Compound & Case & Functional & Upward displacement of the N atom at 4.4 fs [angstrom] & Upward displacement of the N atom at 9.35 fs [angstrom] & Upward displacement of the N atom at 14.42 fs [angstrom] & Upward displacement of the N atom at 21.83 fs [angstrom] & Upward displacement of the N atom at 30.13 fs [angstrom] & Upward displacement of the N atom at 39.3 fs [angstrom] \\
\hline
bare AlN(10-10) & recoil ejection of N from the surface, kick along the outward normal to the N atom, which has 3 N-Al bonds to the surface and is outermost, 0.93 nm² cell at 0 K, one trajectory after a recoil of 11.28 eV & r²SCAN molecular dynamics & 0.54 & 1.07 & 1.51 & 2.03 & 2.54 & 3.03 \\